crystal & space group & system & method & remark & result \\
\hline
TiSeTe & C2/m, No. 12 & - & rVV10 & - & lowest zone-center optical phonon frequency (negative if imaginary) 75.65 cm^-1 \\
PdSe2I6 & P-1 & at 4 GPa & HSE06+D3 & - & lowest zone-center optical phonon frequency (negative if imaginary) 23.94 cm^-1 \\
Y$_2$NBi & P4/nmm, No. 129 & +2% isotropic strain within the (110) plane & PET-OMAD-S (machine-learned potential) & - & lowest zone-center optical phonon frequency (negative if imaginary) 47.48 cm^-1 \\
Mg$_5$NbO$_6$ & C2/m, No. 12 & - & DFT (PBEsol) & doubtful: a missing or small moment may come from starting with too little spin, or none & lowest zone-center optical phonon frequency (negative if imaginary) 225.0 cm^-1 \\
SrLaAuGa & F$\bar{4}$3m, No. 216 & - & hybrid DFT (HSE06) & - & lowest zone-center optical phonon frequency (negative if imaginary) 51.20 cm^-1 \\
LaCoSb$_2$ & P4/nmm, No. 129 & - & DFT (PBEsol) & - & lowest zone-center optical phonon frequency (negative if imaginary) 62.98 cm^-1 \\
YCoAl$_5$ & P4/mmm, No. 123 & uniaxial strain ε = +1% along [100] & DFT (r2SCAN) & - & lowest zone-center optical phonon frequency (negative if imaginary) 160.2 cm^-1 \\
TaNb$_3$PN$_3$ & Cm, No. 8 & - & PET-OMAD-S (machine-learned potential) & - & lowest zone-center optical phonon frequency (negative if imaginary) 147.9 cm^-1 \\
ordered Sn$_{0.1}$Si$_{0.3}$Ge$_{0.6}$ & Cm, No. 8 & under +3.38% shear between [010] and [100] & SevenNet-0 (machine-learned potential) & - & lowest zone-center optical phonon frequency (negative if imaginary) 58.59 cm^-1 \\
Cd$_2$Al$_2$Se$_5$ & P$\bar{3}$m1, No. 164 & - & DFT-LDA & - & lowest zone-center optical phonon frequency (negative if imaginary) 35.45 cm^-1 \\
AlB$_4$N$_5$ & I$\bar{4}$, No. 82 & - & PET-MAD-S 1.6 (machine-learned potential) & - & lowest zone-center optical phonon frequency (negative if imaginary) 464.9 cm^-1; mean κ$_{lat}$ (T = 300 K) 196.3 W/mK; in-plane (⊥ c) lattice thermal conductivity at 300 K 199.1 W/mK; c-axis lattice thermal conductivity at 300 K 190.7 W/mK; κ$_l$,avg (300 K, no isotope scattering) 212.3 W/mK \\
SbGaO$_2$S & P4mm, No. 99 & - & vdW-DF2 & - & lowest zone-center optical phonon frequency (negative if imaginary) 45.79 cm^-1 \\
Ga7NAs6 & I-4m2 & - & DFT (r2SCAN) & - & lowest zone-center optical phonon frequency (negative if imaginary) 49.74 cm^-1 \\
Ti2NiAl3 & P3m1 & on the lattice of Ti2AgAl3 & PET-OMat-S (machine-learned potential) & - & lowest zone-center optical phonon frequency (negative if imaginary) 42.54 cm^-1 \\
In$_5$ScN$_6$ & P31m, No. 157 & - & DFT (r2SCAN) & - & lowest zone-center optical phonon frequency (negative if imaginary) 93.09 cm^-1; mean κ$_{lat}$ (T = 300 K) 54.09 W/mK; in-plane (⊥ c) lattice thermal conductivity at 300 K 50.38 W/mK; c-axis lattice thermal conductivity at 300 K 61.52 W/mK; κ$_l$,avg (300 K, no isotope scattering) 54.41 W/mK \\
BeMg3S2SeTe & Cm & uniaxial strain ε = -0.8% along [010] & DFT (r2SCAN) & - & lowest zone-center optical phonon frequency (negative if imaginary) 65.42 cm^-1; direction-averaged optical dielectric constant 4.579; zero-frequency electronic refractive index (directional average) 2.140 \\